First-principles data

A neutral scandium antisite on the yttrium site (site 2 of 2) in Y₂Sc₂InN₅ (R3m, rhombohedral) (30-atom cell) was studied in DFT (PBEsol), where its mean outward relaxation of the nearest neighbours around the defect equals -0.070 Å and its maximum host-atom displacement equals 0.081 Å.
Within DFT (PBE), a neutral gallium vacancy (site 2 of 2) in LaBiGa₂O₆ (R3, rhombohedral) (30-atom cell) is found to have a mean outward relaxation of the nearest neighbours around the defect of 0.199 Å and a maximum host-atom displacement of 0.460 Å.
Within DFT (PBEsol), a neutral Mg vacancy (site 1 of 2) in Mg2GeSiN4 (Pc) (32-atom cell) is found to have a mean outward relaxation of the nearest neighbours around the defect of 0.172 Å and a maximum host-atom displacement of 0.253 Å.
A neutral Co vacancy in CoSb3 (Im-3) (32-atom cell) was studied in DFT (r2SCAN), where its mean outward relaxation of the nearest neighbours around the defect equals -0.017 Å and its maximum host-atom displacement equals 0.058 Å.
A neutral tantalum vacancy in ordered Ta₀.₅Nb₀.₅Te₂ (P-6m2, hexagonal) (24-atom cell) was studied in PBE+D3(BJ), where its mean outward relaxation of the nearest neighbours around the defect equals 0.006 Å and its maximum host-atom displacement equals 0.131 Å.
A neutral rhodium vacancy in RhCoAl₂ (P4/mmm, tetragonal) (32-atom cell) was studied in DFT (PBE) (remark: doubtful: the result may have an error that comes from the set-up or the analysis), where its mean outward relaxation of the nearest neighbours around the defect equals -0.036 Å.
Within DFT (r2SCAN), a neutral palladium vacancy in LiPd₂Sn (Fm-3m, cubic) (32-atom cell) is found to have a mean outward relaxation of the nearest neighbours around the defect of -0.096 Å and a maximum host-atom displacement of 0.140 Å.
A neutral carbon vacancy (site 3 of 4) in Zr₂Ta₅C₇ (P-1, triclinic) (28-atom cell) was studied in DFT (PBEsol), where its mean outward relaxation of the nearest neighbours around the defect equals 0.076 Å and its maximum host-atom displacement equals 0.118 Å.